Calculations on ordered Ga1.5Al1.5O4 [Cm] with HSE yield a calculated band gap of 4.64 eV.